TiRbCsCl6 (F-43m)
functional: DFT-LDA
remark: doubtful
average electron effective mass: 2.21 m_e

Ti2AlCuO6 (R3), -2.25% biaxial strain in the (0001) plane, other dimensions held
functional: r2SCAN meta-GGA
theoretical E_g: 1.12 eV

Al4CuRh (P4/mmm)
functional: MACE-MPA-0 (machine-learned potential)
VRH shear modulus G: 53.33 GPa
modulus of elasticity (Hill average): 137.8 GPa
C11: 205.2 GPa
C12: 42.26 GPa
C13: 66.95 GPa
C33: 241.0 GPa

NiOs3Sb3As5 (Pm), on the lattice of Fe3NiSb3As5
functional: DFT (PBEsol)
remark: doubtful: the average over energy may be far from the value at the Fermi level itself, and can even change the other way
density of states within about 0.4 eV of the Fermi energy: 0.248 states/eV per atom

W2MoVS8 (Pmm2), +1.5% biaxial strain in the (010) plane, other dimensions held
functional: DFT-LDA
density of states within about 0.4 eV of the Fermi energy: 0.235 states/eV per atom
elastic strain energy: 7.075 meV per atom
half-trace of the in-plane stress tensor (compression negative): 4.348 GPa

WSnO5 (Amm2)
functional: DFT (PBE)
theoretical minimum direct band gap: 0.634 eV

AlScN2 (P3m1), -3.6% uniaxial strain along [11-20], other dimensions held
functional: GW (G0W0 from PBEsol)
theoretical minimum direct band gap: 4.567 eV

BiMgScSb (P4/nmm), on the lattice of LaMgBiSb
functional: DFT (PBEsol)
theoretical E_g: 0.00 eV